First-principles data

Task: estimate the PBEsol on HSE06 geometries result for Be on Al's site next to Ti on Al's site in wurtzite AlN (space group P63mc) (charge -1, spin 1/2, about Cs symmetry, nucleus: N with 3 Al at 1.87 Å and 1 Ti at 2.14 Å, 2.14 Å from the atom with the most spin).
Answer: isotropic ¹⁴N hyperfine coupling a -3.45 MHz, axial ¹⁴N hyperfine coupling b (A∥ = a + 2b) 1.10 MHz, quadrupole coupling eQVzz/h of ¹⁴N 0.24 MHz and net spin on the atom (in its Voronoi cell) 0.033 electrons

Q: What does r2SCAN ΔSCF on r2SCAN+rVV10 geometries give for a C atom (in C8H24N4Ta; bonded to 3 H and N; one of 8 alike) of the adsorbed product of the step O-H* + Ta(NMe2)5 → O-Ta(NMe2)4* + HNMe2 on hydroxylated (0001) surface of hexagonal La$_2$O$_3$ with 10.0 OH groups per nm² (surface coverage 0.83 nm⁻²) (remark: not checked against measurements; one of several forms of this termination; the surface is metastable, as it has a lower form; the product may have lower forms; a little less sure, as it converged slowly)?
A: The core-level C 1s binding-energy shift (relative to C bonded to 3 H and N in gaseous Ta(NMe2)5) is -1.33 eV and the final-state (screening) part of the C 1s shift (relative to C bonded to 3 H and N in gaseous Ta(NMe2)5) is -0.84 eV.

Task: estimate the harmonic transition-state theory on r2SCAN+rVV10//rev-vdW-DF2 result for the ligand-dissociation step Pt(cyclo[CCHCHCHCH])* ⟶ Pt* + cyclo[CCHCHCHCH]* at the Pt(111) surface (remark: the same calculation in rev-vdW-DF2 missed its lab check on barriers; the saddle has no imaginary mode on a rigid slab).
Answer: log10 of the backward rate constant in s⁻¹ (300 °C, per site at unit coverages) 9.4

Task: estimate the HSE06 on r2SCAN geometries result for C-site P at an a-type TED in hexagonal SiC (carborundum) (space group P6$_3$mc, #186) (polytype 4H, 1/3⟨11-20⟩(1$\bar{1}$00) slip system, ξ = [0001], minimum-energy core among those found, linear defect density of 1 per 10.1 Å) (remark: not checked against measurements).
Answer: most stable charge state (at the core, Fermi level at mid-gap) 0.00 e, most stable charge state (in the bulk, Fermi level at mid-gap) 1 e, transition level above the bulk valence band (+2/+1, at the core) 1.01 eV, transition level above the bulk valence band (+1/0, at the core) 1.54 eV and transition level above the bulk valence band (0/-1, at the core) 1.72 eV